DFT results

clean (-111)-oriented monoclinic HfO2 surface, surface Hf atom (bonded to 6 O, and to F of the adsorbate; 1.3 Å below the adsorbate-free surface's top heavy atom; one of 2 alike) beside intact adsorbed BF3, surface concentration Γ = 0.76 nm⁻² / r2SCAN ΔSCF on r2SCAN+rVV10 geometries (remark: its lab check passed, but had no case like this; less sure for a transition metal in a compound) / ΔEB(Hf 4f7/2) relative to the substrate line: 0.25 eV / initial-state term of ΔEB(Hf 4f7/2) relative to the substrate line: 0.11 eV / Hf 4f7/2 core-level shift from the substrate line (final-state part only): 0.14 eV